DFT results

Formula, Case, Method, Remark, Thermochemical threshold energy at 0 K [eV]
gas-phase dissociative electron attachment e⁻ + Ru(CO)(PMe3) → Ru(PMe3)⁻ + CO, -, ωB97M-V//ωB97X-D3(BJ), not checked against measurements; far from the other functionals; a ground state's spin is unsure; spin-contaminated, 1.62
Br atom elimination from SiFBr2I upon gas-phase electron capture to leave the SiFBrI⁻ anion, -, ωB97M-V//ωB97X-D3(BJ), not checked against measurements, 0.69
formation of a rearranged CH3CHFCH2⁺ ion via e⁻ + CH3CHFCH3 → CH3CHFCH2⁺ + H + 2e⁻ in the gas phase, parent molecule: 2-fluoropropane, PBE0-D3(BJ)//ωB97X-D3(BJ), -, 11.03
gas-phase dissociative ionization e⁻ + MoMeCl4 → MoCl4 + CH3⁺ + 2 e⁻, -, B2GP-PLYP-D3(BJ)//ωB97X-D3(BJ), not checked against measurements, 10.85
the gas-phase dissociative electron attachment e⁻ + As(tBu)Cl2 → As(tBu)Cl⁻ + Cl, -, B2GP-PLYP-D3(BJ)//ωB97X-D3(BJ), not checked against measurements, 2.00
electron-impact fragmentation of MoBr(CO)2 gas into the cation Mo(CO)2⁺ and the atomic anion Br⁻, -, r²SCAN-D4//ωB97X-D3(BJ), not checked against measurements; a ground state's spin is unsure, 7.75
loss of a neutral Ag atom on electron ionization of gaseous Ag(CO) to leave CO⁺ and 2 free electrons, -, PBE0-D3(BJ)//ωB97X-D3(BJ), not checked against measurements, 14.08
appearance of H⁺ from gaseous SiH2F under electron impact (co-products: SiHF + 2 e⁻), -, r²SCAN-D4//ωB97X-D3(BJ), not checked against measurements, 16.34
gas-phase dissociative electron attachment e⁻ + MoO2EtCl → Mo(O)EtCl + O⁻, -, PBE0-D3(BJ)//ωB97X-D3(BJ), not checked against measurements; a ground state's spin is unsure, 4.98
"reaction InOF(g) + e⁻ → InO⁺(g, loosely bound complex) + F⁻(g) + e⁻", -, r²SCAN-D4//ωB97X-D3(BJ), not checked against measurements, 9.95
electron-attachment-induced cleavage of vapor-phase RuH2F2 into neutral RuH2F and the atomic fluorine anion, -, ωB97M-V//ωB97X-D3(BJ), "not checked against measurements; a species has a lower, rearranged form", 1.39
Ru(CO)4⁻ formation from gaseous Ru(CO)5 by electron-induced dipolar dissociation with loss of CO⁺, -, r²SCAN-D4//ωB97X-D3(BJ), not checked against measurements, 13.21